Simulation summary

Formula	Symmetry	Case	Functional	Remark	Result
monoclinic Be2ZnSe3	#9	Sb incorporated on the Se sublattice (site 1 of 3), substituted fraction x = 1/18	HLE17	-	computed widest gap near the Fermi level 2.463 eV; computed gap between filled and empty levels 0.537 eV
beta-MnB4O7	-	Si incorporated on the B sublattice (site 1 of 2), substituted fraction x = 1/16	r²SCAN	-	computed widest gap near the Fermi level 3.348 eV; computed gap between filled and empty levels 0.000 eV
trigonal Mo3VSeTe7	#156	As incorporated on the Te sublattice (site 6 of 7), substituted fraction x = 1/21	CAM-B3LYP	doubtful: the moment doesn't fit the electron count, so bands are partly filled on this k-mesh	computed widest gap near the Fermi level 0.369 eV; computed gap between filled and empty levels 0.000 eV; net spin moment of the cell 3.5 μB; largest spin moment on one atom 1.606 μB
rhombohedral ZnMn3O7	#148	neutral O vacancy (next to 3 Mn), supercell of 44 atoms	DD-PBE0	not the ground state; doubtful	computed widest gap near the Fermi level 1.466 eV